Computed values

(101) face of alpha-cristobalite SiO2 carrying 4.9 hydroxyls per square nanometre as single silanols, surface O atom (bonded to H and Si, and to Zr of the adsorbate; level with the adsorbate-free surface's top heavy atom) beside the adsorbed product of the step O-Zr(NEtMe)3* + O3 → O-Zr(NEtMe)2(NMeCHMe-OOOH)* (earlier: Zr(NEtMe)4 binds at O-H and loses NEtMe as HNEtMe), adsorption density 0.61 nm⁻² | r2SCAN ΔSCF on r2SCAN+rVV10 geometries (remark: its lab check passed, but had no case like this; the product may have lower forms) | O 1s core-level binding energy (CLBE, from the surface's pre-adsorption vacuum level, aligned to one measured peak) 538.84 eV | O 1s core-level shift with respect to the substrate line 0.87 eV | initial-state part of BE(O 1s) − BE(substrate O 1s) 0.72 eV | final-state term of ΔEB(O 1s) relative to the substrate peak 0.15 eV
hydroxylated m-HfO2(001) at a bridging OH coverage of 7.6 nm⁻², surface O atom (bonded to H and 2 Hf; donating an H bond to O; 0.3 Å below the adsorbate-free surface's top heavy atom) beside the adsorbed product of the step O-H* + (O)2HfCl2* → (O)3HfCl* + HCl (earlier: HfCl4 binds at O-H and loses Cl as HCl, then the grafted group loses Cl as HCl to another O-H), adsorption density 0.95 nm⁻² | HSE06 ΔSCF on r2SCAN+rVV10 geometries (remark: its lab check passed, but had no case like this; the product may have lower forms) | O 1s core-level binding energy (CLBE, from the surface's pre-adsorption vacuum level, aligned to one measured peak) 536.25 eV | O 1s core-level shift with respect to the substrate line 0.94 eV
hydroxylated (0001) surface of wurtzite ZnO with 5.6 bridging OH groups per nm², surface O atom (bonded to H and Zn, and to Al of the adsorbate; donating an H bond to O; 0.5 Å above the adsorbate-free surface's top heavy atom) beside the adsorbed product of the step O-H* + AlMe2(OiPr) → O-AlMe(OiPr)* + CH4, adsorption density 0.92 nm⁻² | PBEsol ΔSCF on r2SCAN+rVV10 geometries (remark: its lab check passed, but had no case like this; the slab has an unscreened polarization field; the slab's own field lowers the top's lines by roughly 0.2 eV against the substrate's; the product may have lower forms) | O 1s core-level binding energy (CLBE, from the surface's pre-adsorption vacuum level, aligned to one measured peak) 534.46 eV | O 1s core-level shift with respect to the substrate line 0.94 eV
hydroxyl-terminated alpha-Al2O3(1-102) with 4.1 terminal and 4.1 bridging OH groups per square nanometer, surface O atom (bonded to 2 H and Al; donating an H bond to Cl; 0.2 Å above the adsorbate-free surface's top heavy atom) beside intact adsorbed HfCl4, adsorption density 0.82 nm⁻² | r2SCAN ΔSCF on r2SCAN+rVV10 geometries (remark: its lab check passed, but had no case like this; a bond of the surface opens) | O 1s core-level binding energy (CLBE, from the surface's pre-adsorption vacuum level, aligned to one measured peak) 539.23 eV | O 1s core-level shift with respect to the substrate line 3.41 eV | initial-state part of BE(O 1s) − BE(substrate O 1s) 2.18 eV | final-state term of ΔEB(O 1s) relative to the substrate peak 1.23 eV